According to GGA-PBEsol, trigonal ordered Hf₁.₅Zr₀.₅Al (No. 164) has a density of states within about 0.2 eV of the Fermi level of 0.890 states/eV per atom, a shear modulus (Hill average) of 61.56 GPa, a Young's modulus (Hill average) of 157.0 GPa, an elastic constant C11 of 202.4 GPa, an elastic constant C12 of 101.4 GPa and an elastic constant C13 of 57.76 GPa.
According to GGA-PBEsol, rhombohedral ordered PbS₀.₂₅Se₀.₇₅ (No. 166) has a lowest optical phonon at the zone centre (negative if imaginary) of 38.62 cm⁻¹.
According to r²SCAN+SOC, monoclinic WV₂N (tungsten vanadium nitride) (No. 12) has a formation energy of -0.62 eV per atom.
At the rigid-ion Morse (force field) level, tetragonal CaMgO₂ (calcium magnesium oxide) (No. 129) shows a volume of 13.0 Å³ per atom.